amorphous InGaZnO₄ with a low mass density of 4.75 g cm⁻³, O atom (bonded to 1 Ga and 2 Zn; 2.74 Å from the defect) at interstitial H (charge -1; as H on metal; nearest metals Ga at 1.6 Å, Zn at 2.4 Å, Ga at 3.3 Å, Zn at 3.4 Å and Zn at 3.5 Å); DFT-r2SCAN (remark: such values missed their lab check; a learned potential made the glass; usually not the lowest form at this charge); ¹⁷O C_Q 5.58 MHz; electric-field-gradient (EFG) asymmetry η 0.63